| Compound | Space group | System | Theory | E_surf [J/m2] |
|---|---|---|---|---|
| BaAu11Zn | C2/m, monoclinic | (021) surface | r²SCAN | 0.84 |
| Sr3Sc2O6 | I4/mmm, tetragonal | (001) surface | r²SCAN | 0.85 |